Simulation summary

crystal & symmetry & measured & functional & result \\
\hline
A15 Nb3Pt & Pm-3n & density = 11.5 g/cm³ & r2SCAN & crystal density 11.38 g/cm^3; decomposition energy (negative if stable) -15 meV/atom; cohesion energy 6.70 eV atom⁻¹; total DOS at the Fermi energy 1.36 per eV per atom \\
Mg₂Ge₃O₈ & P6₃mc & - & r2SCAN+rVV10 & enthalpy of formation -2.24 eV atom⁻¹ \\